DFT results

the gas-phase dissociative ionization e⁻ + TiH2Cl2 → TiH2Cl⁺ (rearranged) + Cl + 2 e⁻; CCSD(T)//ωB97X-D3(BJ) (remark: not checked against measurements; a large triples correction); Eth (thermochemical, 0 K): 12.07 eV